Formula	System	Functional	Remark	Result
BH2(ad) on a Mo(110) slab preloaded with 2.3 acac ligands per nm²	1.75 nm² cell, acac: acetylacetonate	rev-vdW-DF2	the layer rearranges into a higher form than its reference, and a lower one may exist; the layer has a lower arrangement that the search missed	net Bader charge on the adsorbate -0.73 e; work function change on adsorption -0.06 eV; highest harmonic wavenumber of the adsorbate 2293 cm-1
HfCp(NMe2)3 on bare Ta(110)	molecular adsorbate, areal density 0.81 nm⁻²	r2SCAN+rVV10	partly dissociated, with a bond stretched by over 18%	net Bader charge on the adsorbate -1.92 e
CH2OH adsorbed on Ru(10-15) precovered with 1.2 dmbd per nm²	1.69 nm² cell, dmbd: 2,3-dimethylbutadiene	rev-vdW-DF2	-	net Bader charge on the adsorbate -0.24 e; work function change on adsorption -0.06 eV; highest harmonic wavenumber of the adsorbate 3298 cm-1
cyclo[C(CC)CCCHCH] adsorbed on Al/Ru-terminated RuAl(110)	-	rev-vdW-DF2	-	net Bader charge on the adsorbate -2.22 e; work function change on adsorption (one adsorbate per 1.01 nm²) -0.37 eV; highest harmonic wavenumber of the adsorbate 3119 cm-1
Cu(P(CH3)3)(acac) adsorbed on Al-terminated θ-CuAl2(001) precovered with 8.2 O per nm²	1.83 nm² cell, acac: acetylacetonate	rev-vdW-DF2	the surface itself rearranges; the layer rearranges into a lower form than its reference; it may split as it lands; the search may have missed a lower arrangement of the layer	net Bader charge on the adsorbate -2.01 e; work function change on adsorption -0.76 eV; highest harmonic wavenumber of the adsorbate 3048 cm-1
HfHCpCl adsorbed on Hf/N-terminated HfN(100)	-	rev-vdW-DF2	-	net Bader charge on the adsorbate -0.43 e; work function change on adsorption (one adsorbate per 1.03 nm²) 0.16 eV; highest harmonic wavenumber of the adsorbate 3149 cm-1
SiHCl3 adsorbed on the clean Ti(0001) surface	molecular adsorbate, areal density 0.84 nm⁻²	r2SCAN+rVV10	the slab's magnetism is unchecked; the slab's magnetism is probably much exaggerated; at best metastable, as a reacted form is lower in r2SCAN+rVV10; some Bader basins are ill defined	net Bader charge on the adsorbate -0.19 e
1,3-CHD* on Ir(111) precovered with 2.9 CH2CHCH2 nm⁻²	1.03 nm² cell, chd: 1,3-cyclohexadiene	rev-vdW-DF2	the layer rearranges into a higher form than its reference, and a lower one may exist	net Bader charge on the adsorbate -0.19 e; work function change on adsorption 0.02 eV; highest harmonic wavenumber of the adsorbate 3094 cm-1
SiH3Cl on Si-terminated IrSi(011) (cell axes b < a < c) pre-covered with 8.9 Cl/nm²	cell cross-section 1.57 nm^2	rev-vdW-DF2	-	net Bader charge on the adsorbate 0.00 e; work function change on adsorption 0.19 eV; highest harmonic wavenumber of the adsorbate 2201 cm-1
CHF3 adsorbed on Ge(100)-(2×1), with one OH and one H on each dimer, and every OH on the same side of the row	coverage 0.78 per nm², intact	r2SCAN+rVV10	-	net Bader charge on the adsorbate -0.03 e; vacuum level shift on adsorption 0.01 eV
RuCp2 adsorbed on bare Si(111), with adatoms and rest atoms (2×2)	coverage 0.65 per nm², intact	r2SCAN+rVV10	partly dissociated, with a bond stretched by over 18%; some Bader basins are ill defined	net Bader charge on the adsorbate -1.00 e
atomic I adsorbed on Si-terminated CoSi2(111) precovered with 3.6 CO per nm²	1.12 nm² cell	rev-vdW-DF2	-	net Bader charge on the adsorbate -0.21 e; work function change on adsorption -0.21 eV; highest harmonic wavenumber of the adsorbate 110 cm-1
atomic Cl adsorbed on Si-terminated tetragonal MoSi2(112) precovered with 4.0 PF3 per nm²	1.24 nm² cell	rev-vdW-DF2	the surface itself rearranges; the layer rearranges into a lower form than its reference; an adsorbed state may be short-lived; the layer has a lower arrangement that the search missed; the search may have missed a lower arrangement of the layer	net Bader charge on the adsorbate -0.72 e; work function change on adsorption -0.05 eV; highest harmonic wavenumber of the adsorbate 311 cm-1
CH2N on the Al-terminated (110) surface of D0₂₃ ZrAl3	-	rev-vdW-DF2	-	net Bader charge on the adsorbate -1.71 e; work function change on adsorption (one adsorbate per 1.47 nm²) -0.10 eV; highest harmonic wavenumber of the adsorbate 2985 cm-1
RhF6 adsorbed on Si-terminated MnP-type RhSi(011) (axes b < a < c) precovered with 20.2 Rh per nm²	cell cross-section 1.58 nm^2	rev-vdW-DF2	an adsorbed state may be short-lived	net Bader charge on the adsorbate -1.75 e; work function change on adsorption 1.36 eV; highest harmonic wavenumber of the adsorbate 601 cm-1
SiH2I2* on Si-terminated NbSi2(10-12) precovered by N(CH3)2* at 3.9 nm⁻²	cell cross-section 1.53 nm^2	rev-vdW-DF2	an adsorbed state may be short-lived; it may split as it lands	net Bader charge on the adsorbate 0.01 e; work function change on adsorption 0.11 eV; highest harmonic wavenumber of the adsorbate 2192 cm-1